Crystal & Space group & Case & Theory & Remark & Result \\
\hline
Ir(111) with a terrace Br coverage of 1.0 nm⁻² & - & etch step *IrBr2 + *Br → IrBr3(g) (the Ir is an adatom, and takes Br from the terrace), 1.02 nm² supercell & RPBE//r²SCAN+rVV10 & not checked against measurements; the open-shell product is less sure; the product is barely a minimum & desorption energy of the product molecule 2.90 eV \\
Al & #225 & slip by 1/2[1-10] on the (111) plane & DFT (r2SCAN) & not checked against measurements & γ$_{us}$ (normal and lateral relaxation) 217 mJ/m²; fraction of the full slip at which the generalized stacking fault energy peaks, also relaxed laterally 0.3 \\
an O vacancy holding two H in amorphous In-Ga-Zn oxide (In:Ga:Zn = 2:1:3) & - & mean over sites & HSE06 (relaxed in HSE06) + transition-state theory with r²SCAN prefactors & a learned potential made the glass; not checked against measurements; a larger cell would probably lower r2SCAN's barrier at some sites & log10 k, k in s⁻¹, for the lowest-barrier conversion of two H on metals into one H on metal and one hydroxyl, charge state 0, 100 °C -0.7; log10 k, k in s⁻¹, for the lowest-barrier conversion of two H on metals into one H on metal and one hydroxyl, charge state 0, 250 °C 3.2; log10 k, k in s⁻¹, for the lowest-barrier conversion of two H on metals into one H on metal and one hydroxyl, charge state 0, 400 °C 5.4 \\
gaseous GeMe(OH)2⁺ & - & singlet, cation of: dihydroxo(methyl)germanium & ωB97X-D3(BJ) & - & Ge partial atomic charge (Hirshfeld) 0.85 e; q$_{Hirshfeld}$(CH₃) 0.19 e; partial charge per OH ligand by Hirshfeld partitioning -0.01 e \\